* monoclinic hafnia (space group P2₁/c, no. 14), (Ta_Hf–Sr_Hf) defect complex, charge -2, spin 1/2, about C1 symmetry, nucleus: O with 1 Hf at 1.98 Å, 1 Ta at 2.00 Å and 1 Sr at 2.43 Å, 2.0 Å from the atom with the most spin: r²SCAN on HSE06 geometries (remark: the sign means little, as η is near 1) quadrupolar coupling constant χ of oxygen-17 -1.91 MHz
* sapphire (aluminum oxide), (Hf_Al–F_O) defect complex, charge -1, spin 1/2, about C1 symmetry, nucleus: O with 3 Al at 1.82 to 1.99 Å and 1 Hf at 2.12 Å, 2.12 Å from the atom with the most spin: r²SCAN on HSE06 geometries quadrupolar coupling constant χ of oxygen-17 2.69 MHz, spin density integrated over the atom's Voronoi cell 0.056 electrons